Compound & Symmetry & System & Theory & Remark & Result \\
\hline
amorphous InGaZnO$_{4}$ (a-InGaZnO$_{4}$) & - & O atom (bonded to 1 In, 1 Ga and 2 Zn; 3.38 Å from the defect) at an O vacancy with one H 2.4 Å away (charge -1; as H on metal; the missing O was bonded to 3 In and 1 Ga; the metals nearest to the vacant site are Ga at 1.4 Å, In at 1.9 Å, In at 2.1 Å, In at 2.5 Å and Ga at 3.4 Å) & r2SCAN & not checked against measurements; a learned potential made the glass; it may ionize in a larger cell; metals trap two of the electrons, and in HSE06 such forms are almost never as stable as charge +1; without the cell's charged background, about 0.2 eV higher per unit of positive charge; with the core hole its sign may differ & initial-state O 1s binding-energy shift (relative to its element's mean in the defect-free film) 0.03 eV; initial-state O 1s binding-energy shift (relative to the same atom without the defect) -0.01 eV \\
α-Al$_{2}$O$_{3}$(0001) (hydroxylated, bridging OH: 15.3 nm⁻²) & - & band of the antisymmetric deformation of CH3 bonded to N (mixed with the antisymmetric deformation of CH3 bonded to Si; 4 modes per cell) at the reacting site before the step O-H* + O-SiMe2(NMe2)* → (O)2SiMe2* + HNMe2 (earlier: SiMe2(NMe2)2 binds at O-H and loses NMe2 as HNMe2), supercell cross-section 1.4 nm² & r2SCAN+rVV10 & not checked against measurements & infrared intensity (per cell, field normal to the surface) 13 km/mol \\
polar orthorhombic (Pca21) Hf0.5Zr0.5O2 with Ce on 6.25% of the cation sites & - & (001) film at +3% biaxial strain, one quasi-random Hf15Zr15Ce2O64 cell, lowest unconstrained path found for polarization reversal in 32 formula units & PBEsol & not checked against measurements; the path passes a structure below both polar states; its saddle is one of uniform reversal & switching barrier 4.8 meV per formula unit \\
V_O near the a-ZrO$_{2}$/a-Al$_{2}$O$_{3}$ interface & - & interface 1, depth 0.6 Å into a-ZrO$_{2}$, 3 zirconium neighbors & HISS & one site in one model; shallow levels aren't counted; a lower structure may be missing & stable charge with the Fermi level at the VBM of amorphous ZrO2 2 e; stable charge with the Fermi level at the CBM of amorphous ZrO2 0.00 e \\
reaction MoH2Cp2* → MoH2(cyclo[CCHCHCHCH])(Cp)* + H* on Si-terminated tetragonal MoSi2(112) precovered with 7.3 H per nm² & - & cell cross-section 1.65 nm^2 & RPBE//rev-vdW-DF2 & the surface itself rearranges & activation barrier from the adsorbed reactant 1.45 eV \\
a shorted capacitor of tetragonal (P42/nmc) Hf0.5Zr0.5O2 (100) between O-ended IrO2(100) electrodes & - & 8 cation planes thick, ordered alloy, clamped to the polar phase's lattice, pseudocubic indices, fourfold axis in the plane along the polar phase's long axis, rutile IrO2 strained to fit the film, abrupt single-domain model & LDA on r2SCAN+rVV10 geometries & not checked against measurements; an electrode reconstructed; the reference film became distorted at an interface & energy relative to the same capacitor with a polar film -20 meV per formula unit; part of the energy relative to the polar capacitor that comes from the two interfaces and the field -0.75 J/m² \\
aqueous-phase reaction of HF$_{2}$⁻ with the hydrogen-terminated Si10 cage that cleaves the Si(OH)$_{2}$-Si bond at an edge site representing the (100) surface & - & microsolvated by 3 extra waters, 1 mol/L etchant, associative route, not the most favorable path found & PBE0-D3(BJ)/SMD//B3LYP-D4 & this method missed its lab check & Gibbs energy barrier at 25 °C (largest rise from the reactants or any minimum reached first) 70.0 kJ/mol \\
splitting of surface-bound MoN(CO)2 into surface-bound Mo(CO)2 and one nitrogen adatom on the (001) face of beta-Mo2N terminated by molybdenum and nitrogen & - & - & harmonic transition-state theory on r2SCAN+rVV10//rev-vdW-DF2 & the same calculation in rev-vdW-DF2 missed its lab check on barriers; the surface itself rearranges & log10 of the backward rate constant in s⁻¹ (300 °C, per site at unit coverages) 2.9 \\
β-Si$_{3}$N$_{4}$(0001) (θ_F = 6.0 nm⁻², θ_NH = 6.0 nm⁻²) & - & ligand transfer F* + SiCl(CH3)3 → Cl* + SiF(CH3)3, which hands Cl to a top Si atom (originally bonded to 3 N and 1 F), 1.50 nm^2 surface supercell & transition-state theory on ωB97M-V//r2SCAN+rVV10 with a CCSD(T) cluster correction & r2SCAN+rVV10 missed its lab check on barriers & log10 of the rate of crossing the barrier in s⁻¹ (from the gas at 1 Torr, per free site, 150 °C) -25.9; log10 of the rate of crossing the barrier in s⁻¹ (from the gas at 1 Torr, per free site, 250 °C) -21.0; log10 of the rate of crossing the barrier in s⁻¹ (from the gas at 1 Torr, per free site, 350 °C) -17.6; log10 of the rate constant of crossing the barrier in s⁻¹ (from the adsorbed state, 150 °C) -19.5; log10 of the rate constant of crossing the barrier in s⁻¹ (from the adsorbed state, 250 °C) -13.7; log10 of the rate constant of crossing the barrier in s⁻¹ (from the adsorbed state, 350 °C) -9.8 \\
amorphous SiO2 with 4.1 OH per nm² & - & band of the umbrella of CH3 bonded to C (mixed with the wag of CH2 bonded to C and N; 2 modes per cell) at the reacting site before the step (O)2Hf(NEtMe)2* + H2O → (O)2Hf(NEtMe)(OH)* + HNEtMe (earlier: Hf(NEtMe)4 binds at O-H and loses NEtMe as HNEtMe, then the grafted group loses NEtMe as HNEtMe to another O-H), 1.5 nm² cell & PBEsol & such values missed their lab check in r2SCAN+rVV10; one small patch, and a learned potential made the glass & harmonic wavenumber (intensity-weighted mean) 1333 cm-1 \\
Ir(111) (clean surface) & - & I atom (bonded to H, and to Ir of the surface) of intact adsorbed HI, areal coverage of 0.98 per square nanometer & RPBE ΔSCF on r2SCAN+rVV10 geometries & not checked against measurements; at best metastable, as a reacted form is lower & core-level I 3d5/2 binding-energy shift (relative to I bonded to H in gaseous HI, after adding the adsorbate-free surface's work function) -1.49 eV \\
Al(CH3CH(CH2)CH3)3 adsorbed on Al-terminated RuAl(100) precovered with 2.5 (Cp) per nm² & - & cell cross-section 1.61 nm^2 & rev-vdW-DF2 & - & net Bader charge on the adsorbate -0.02 e; work function change on adsorption 0.25 eV; highest harmonic wavenumber of the adsorbate 2998 cm-1 \\
periodic (101) heterostructure of rutile-structured TiO$_{2}$ and SnO$_{2}$ & - & m = 3 and n = 1 cation layers, stress σ = 0, SG P21/c, parent rutile basis & LDA & the same calculation in r2SCAN+rVV10 missed its lab check; the rutile cell can't hold a distortion that may lower it; functionals disagree on whether it's polar; undoped rutile TiO2 comes out much too soft & soft-mode frequency along a 57 cm-1; soft-mode frequency along b 108 cm-1; soft-mode frequency along c 57 cm-1; soft-mode share of the ionic permittivity along a 0.46; soft-mode share of the ionic permittivity along b 0.23; soft-mode share of the ionic permittivity along c 0.49 \\
GaN(0001) with three NH$_{2}$ and one NH$_{3}$ per four top-layer Ga atoms, one on each & - & etch step *Ga + *NH2 + HF(g) + NH3(g) → *Ga-F + NH3(g) + NH3(g) (HF turning NH2 into NH3, with NH3 as the proton's relay), 1.05 nm^2 surface supercell & RPBE//r2SCAN+rVV10 & not checked against measurements; the polar slab has an unscreened field & activation barrier (from an intermediate) 1.64 eV; transition-state energy (relative to the separated reactants) 1.01 eV; reverse barrier (from an intermediate) 0.77 eV \\
zinc-blende InP & F-43m & Rh on In's site, net spin 0 μB at charge +2 and 1 μB at charge +1 & r2SCAN & from an extrapolated curve; such barriers missed their lab check, and real ones can be far lower & classical capture barrier from the configuration-coordinate curves (electron capture at charge +2) 1.03 eV \\
hexagonal La2O3 & P-3m1 & N on O's site, net spin 2 μB at charge +3 and 1 μB at charge +2 & DD-r2SCAN & one charge is never the lowest (negative U); such values missed their lab check & vertical emission energy if radiative (electron capture at charge +3) 2.65 eV; vertical photoionization energy (electron release from charge +2) 5.38 eV \\